First-principles data

Calculations on TiF2 (titanium difluoride) (space group Fm-3m) with RPBE//rev-vdW-DF2 (remark: not checked against measurements; open d shells are described poorly without a U) yield a formation enthalpy of -2.59 eV per atom.

Calculations on a single N-for-O substitution in an amorphous InGaZnO4 model obtained by cooling at 3 K ps⁻¹ (O site originally coordinated by two Ga at 1.84 and 1.86 Å and one In at 2.20 Å) with HSE06 (relaxed in HSE06) (remark: a learned potential made the glass; not checked against measurements, and a related check on crystals missed; one site in one model; includes a lasting rearrangement of the glass) yield an effective correlation energy U of -0.03 eV.

Calculations on an As substitutional on Hf (As_Hf) in monoclinic hafnium oxide (space group P21/c) (lowest-energy configuration for each charge state) with HSE06 (remark: not checked against measurements) yield a formation enthalpy change ΔHf of the defect (q = +1, EF = E_VBM) at -1.5% hydrostatic volumetric strain of -84 meV, a formation enthalpy change ΔHf of the defect (q = +1, EF = E_VBM) at +1.5% hydrostatic volumetric strain of 69 meV, an E_form(ε_biax = -2%) − E_form(ε_biax = 0), (001) plane, q = +1, EF = EV of -606 meV, an E_form(ε_biax = +2%) − E_form(ε_biax = 0), (001) plane, q = +1, EF = EV of 363 meV, a change in defect formation energy at -1% strain under uniaxial stress along [100], charge state +1, Fermi level at the VBM of -73 meV and a change in defect formation energy at +1% strain under uniaxial stress along [100], charge state +1, Fermi level at the VBM of 72 meV.

Calculations on the gas-phase dissociation IrCp(CO)(NH3) → Ir(CO)(NH3) + Cp with PBE0-D3(BJ)//ωB97X-D3(BJ) (remark: not checked against measurements) yield a D_0 of 2.94 eV.

With transition-state theory on optB88-vdW//r²SCAN+rVV10, we obtain for the reaction [CHO2]* + MoO2Cl2 → Cl* + [CHO2]MoO2Cl at a full inhibitor layer of HCOOH (bound by HCOOH + OH* → CHO2* + H2O; 4.1 per nm²), less one molecule per cell, on amorphous SiO2 with 4.1 OH per nm² (1.45 nm² cell, gas at 10 Pa) (remark: not checked against measurements; one patch of a glass that a learned potential made; the slab has a lower form; with estimated vibrations) a log10 of the rate constant from the adsorbed state in s⁻¹ at 400 °C of 0.4.

Calculations on a Zn atom (bonded to 4 O; 3.79 Å from the defect) at an O vacancy holding one H (charge -1; as H on metal; the missing O was bonded to 2 In and 2 Zn; nearest metals Zn at 2.0 Å, In at 2.1 Å, In at 2.3 Å, Zn at 2.4 Å and Ga at 2.7 Å) in amorphous In-Ga-Zn oxide (In:Ga:Zn = 2:1:2) with LAK on r²SCAN geometries (remark: such values missed their lab check; a learned potential made the glass; it may ionize in a larger cell; metals trap two of the electrons, and in HSE06 such forms are almost never as stable as charge +1) yield a ⁶⁷Zn C_Q of 15.0 MHz.

With r²SCAN-D4//ωB97X-D3(BJ), we obtain for dissociative electron ionisation of an isolated OsF molecule (products: Os, F⁺, 2 e⁻) (remark: not checked against measurements; includes a large, rough spin-orbit shift) a thermochemical threshold at 0 K of 22.34 eV.

With r²SCAN on rescaled PBEsol geometries, we obtain for a free-standing 1.8 nm thick (110) film of Pt (space group Fm-3m) (13 atomic layers) (remark: this method missed its lab check on elements' work functions) a WF of 5.25 eV.

Calculations on an ordered monolayer of the alkyne C20H38 (Si-H* + R-C≡CH → Si-CH=CHR*, R = octadecyl) on H/Si(100)-(2×1) (1 H on each dimer atom) (3.38 × 10¹⁴ molecules/cm², 2 per cell) with r²SCAN+rVV10 on rev-vdW-DF2 geometries (remark: not checked against measurements) yield an energy change per molecule on reaction of the gas with the uncoated surface (negative if energy is released) of -3.59 eV.

With r2SCAN, we obtain for a free-standing 0.54 nm thick (010) film of TiSi (space group Pnma) (3 atomic layers) (remark: this method missed its lab check on elements' work functions) a WF of 4.11 eV.

Calculations on the product complex of the gas-phase ligand exchange Si(CH3)4 + BH3 → SiH(CH3)3 + BH2CH3 (singlet) with ωB97M-V//ωB97X-D3(BJ) (remark: not checked against measurements) yield a H(298 K) − ΣH(free reactants, 298 K) of -36.7 kJ mol⁻¹.

Calculations on O vacancy in the vicinity of the a-InGaZnO4/a-HfO2 interface (6.7 Å into the amorphous InGaZnO4 from interface 2, total charge 0, reaction: the O vacancy + H2 → 2 H on its cations) with r²SCAN+rVV10 + transition-state theory with a kT/h prefactor (remark: one path at one site in one model; may include a change elsewhere in the stack; the reactants have a lower arrangement; not checked against measurements) yield a log₁₀ of the forward reaction rate (s⁻¹) including zero-point energy at 125 °C of 4.3 and a log₁₀ of the forward reaction rate (s⁻¹) including zero-point energy at 400 °C of 8.1.